Crystal; Symmetry; System; Functional; Result
ilmenite-type ZnSiO3; R-3; (11-23) surface, ending in Zn over 2 O; r²SCAN; outer atoms move out from slab middle (Zn) -0.71 Å
CuNiCr2O8; C2/m; (112) surface, ending in O over 2 O, O and Cr; r2SCAN+U; outer atoms move out from slab middle (O) 1.07 Å
BaAu2Al (101); Pnma; top layer Ba, then Au; r²SCAN; outer atoms move out from slab middle (Ba) -0.20 Å
CaC2-type barium peroxide (105); -; top layer a half layer of BaO2, then BaO2; r²SCAN; "outer atoms move out from slab middle (Ba) -0.17 Å; outer atoms move out from slab middle (O) -0.05 Å"
Ti2P; P-62m; (10-10) surface, ending in Ti over P, Ti and Ti2P; r²SCAN; outer atoms move out from slab middle (Ti) -0.22 Å
FeNb4S8 (10-10); P6_3/mmc; top layer a half layer of Nb, then 2 S, 2 S, FeNb2, 2 S, 2 S, 2 Nb and 2 S; r²SCAN; outer atoms move out from slab middle (Nb) -0.29 Å
stannite Cu2HgGeTe4 (001); -; top layer a half layer of Cu, then 2 Te; r2SCAN+rVV10; outer atoms move out from slab middle (Cu) -1.23 Å
CrFe6Ge (101); P4/mmm; top layer a half layer of CrGe, then 2 Fe; r²SCAN; "outer atoms move out from slab middle (Ge) -0.13 Å; outer atoms move out from slab middle (Cr) -0.01 Å"
ZrCrSi (101); Pnma; top layer ZrSi, then Zr; r²SCAN; "outer atoms move out from slab middle (Si) -0.06 Å; outer atoms move out from slab middle (Zr) -0.15 Å"
BiRuO4 (301); C2/c; top layer BiRuO4, then BiRuO4; r²SCAN; "outer atoms move out from slab middle (Bi) -0.43 Å; outer atoms move out from slab middle (Ru) -0.11 Å"
perovskite dysprosium orthoferrite (001); -; top layer O, then 2 O and Dy; r2SCAN+U; outer atoms move out from slab middle (O) -1.35 Å
inverse spinel zinc orthostannate (101); Imma; top layer a half layer of Zn, then Zn and 4 O; r²SCAN; outer atoms move out from slab middle (Zn) -0.26 Å